First-principles data

| Compound | Space group | Case | Method | Remark | Result |
|---|---|---|---|---|---|
| Hf5In | P-62m | (10-10) surface, 9.4 Å film | r²SCAN | - | mean distance to the nearest neighbour 3.003 Å; distance between the film's outermost nuclei 7.593 Å; shortest distance between two atoms 2.967 Å |
| ScInMnSe$_3$ | Cmcm | mercury dopant on an indium site, substitution level 1/6 | HSE06 | not the ground state | density of states within about 0.4 eV of the Fermi level 0.066 states/eV per atom; spin polarisation near the Fermi level 96.67 %; net spin moment of the cell 29 μB; largest spin moment on one atom 4.297 μB |
| AuOCl | R-3 | hydrogen dopant on an oxygen site, substitution level 1/12 | r2SCANh | - | computed widest gap near the Fermi level 1.111 eV; computed gap between filled and empty levels 1.111 eV; net spin moment of the cell 1 μB; largest spin moment on one atom 0.297 μB |
| (100)-oriented Pb$_2$FeTaO$_6$ surface | I4/m | 5.6 Å slab | r2SCAN+rVV10 | not the ground state | largest spin moment on one atom 3.849 μB |
| beta-cristobalite SiO$_2$ | I-42d | bismuth dopant on a silicon site, doped with 12.5% bismuth | optB88-vdW | - | net spin moment of the cell 1 μB; largest spin moment on one atom 0.152 μB |
| PdCuAl$_2$ | Fm-3m | - | r²SCAN | - | energy of formation -0.57 eV/atom |
| (11-20)-oriented Na$_4$AgI$_5$ surface | R-3m | 6.7 Å slab | LDA | - | computed band gap 2.20 eV |
| K5H4F | Immm | - | HSE06 | - | computed widest gap near the Fermi level 4.699 eV; computed gap between filled and empty levels 4.699 eV |
| In$_2$PbGeTe$_2$ | Cm | - | HSE06+D3(BJ) | doubtful: it includes the strain energy of another functional's geometry | energy of mixing from InGeTe and InPbTe in the R-3m structure -3.300 meV/atom |
| (001)-oriented Ag$_2$PO$_4$ surface | Fddd | 5.9 Å slab | LDA | doubtful: it includes the strain energy of another functional's geometry | surface energy 0.80 J/m2 |
| (100)-oriented TlIn$_4$I$_5$ surface | Immm | 9.6 Å slab | r²SCAN | - | electron affinity 2.74 eV |
| (100)-oriented BaSnNb$_2$O$_8$ surface | C2/m | 4.5 Å slab | r2SCAN+rVV10 | - | ionization energy 6.15 eV |